formula & space group & case & lab value & functional & remark & result \\
\hline
CrMo2CN2 & No. 187 & P_N, 1 in 8 & - & optB88-vdW & doubtful & DOS near EF (about ±0.4 eV) 0.491 states/eV per atom; DOS spin polarization near EF -3.15 %; cell spin magnetic moment 0.482 μB; highest spin moment of any atom 2.108 μB \\
BaAl2Si2 & I4/mmm & (101) surface, 4.0 Å film & - & r2SCAN meta-GGA & doubtful: so small a gap may close between the k-points & theoretical energy band gap 0.04 eV \\
Tb2O3 & P-3m1 & - & Tb2O3 (cubic, Ia-3): formation enthalpy -1865.2 kJ/mol (298 K) & GGA-PBEsol & - & heat of formation -3.49 eV atom⁻¹ \\
CaAgCuSi2 & - & (100) thin film, about 8 Å thick, with Pd for the outermost Ag & - & HISS & - & theoretical energy band gap 0.00 eV \\